In the lab, K2GeSe3 (P-1) shows a density of 3.48 g/cm³ (triclinic, directly measured density).
Q: What does HSE06 give for K₂GeSe₃ (space group No. 2)?
A: The calculated minimum direct energy gap is 2.84 eV, the D_calc is 3.25 g/cm3 and the energy above the convex hull of competing phases is -28 meV atom⁻¹.